Computed values

NbS in P3m1 by r2SCAN+SOC → density of states N(E) averaged over approximately EF ± 0.4 eV 0.575 states/eV per atom
post-perovskite calcium iridate by SG4 → density of states N(E) averaged over approximately EF ± 0.4 eV 0.530 states/eV per atom